DFT results

## tetragonal TiTaMo₂ in P4mm, (110) surface plane, thickness t = 4.4 Å
PBEsol results
density of states N(E) averaged over approximately EF ± 0.2 eV: 1.609 states/eV per atom

## orthorhombic In₄NAs₃ in Amm2, Ge_As (site 1 of 2), substitution level 1/12
r2SCAN results
energy of substitution: 1.4 eV